First-principles data

tetragonal Au₄Y (I4/m, No. 87)
functional: DFT (r2SCAN)
theoretical density: 15.21 g/cm3
energy above the convex hull of competing phases: -6 meV/atom
E_coh: 4.18 eV per atom
electronic density of states at the Fermi level N(EF): 0.30 per eV per atom

monoclinic tricalcium dinitride (C2/m, No. 12)
functional: DFT (r2SCAN)
theoretical density: 2.67 g/cm3
energy above the convex hull of competing phases: 59 meV/atom
E_coh: 4.06 eV per atom
experiment: Ca3N2 (cubic, Ia-3): density = 2.63 g/cm³ (X-ray)